Computed values

Compound	Symmetry	Case	observed	Method	Result
(124)-oriented orthorhombic ordered InSb0.25P0.75 surface	Amm2	-	-	r2SCAN+rVV10	surface energy σ 0.68 J/m²
Co5Al4Ge	P4/mmm	-	-	r2SCAN meta-GGA	density 6.86 g/cm³; signed distance to the hull of all other phases (positive above) 37 meV per atom; cohesive energy of the solid 4.60 eV/atom; density of states at the Fermi energy 0.26 per eV per atom
CaTl2Bi	P4/mmm	gap: HSE06	-	Meep, on r2SCAN+rVV10	mask's best-focus shift between two pitches 16.4 nm; photomask dense-line image contrast 93.1 %
orthorhombic MgB4	Pnma	-	density = 2.495 g/cm³ (pycnometry)	DFT-LDA	density 2.61 g/cm³; signed distance to the hull of all other phases (positive above) -2 meV per atom